First-principles data

formula & method & static permittivity & measured \\
\hline
spinel Na$_2$WO$_4$ & PBE0 & 6.1 & static permittivity = 5.7 (ceramic, microwave frequency, cold sintered, optimized sintering and heat treatment) \\